Calculated properties

When trigonal IrGe4 (10-11)/rock-salt NbN (100) is calculated with r2SCAN+rVV10, the work of separation is 1.76 J m⁻², the shortest interfacial contact distance is 2.15 Å and the contact potential difference is 1.50 eV.

We ran r2SCAN+rVV10 on hexagonal NbN (10-12)/cubic CsF (100) (remark: this method failed a lab check: work of separation) and found that its work of separation is 1.04 J m⁻².

When P-Ti3AlC (100)/cubic ZnS (110) is calculated with r2SCAN+rVV10, the shortest interfacial contact distance is 2.12 Å and the dipole potential step across the interface is 0.199 eV.

We ran r2SCAN+rVV10 with HSE06 band edges on Fm-3m Pt(110) on P-4m2 AlInAs2(112) [zincblende (110)], fit 3 (remark: this method failed a lab check: a barrier's change between two metals on one substrate) and found that its Schottky barrier Φn is 0.624 eV and its Schottky barrier Φp is 0.774 eV.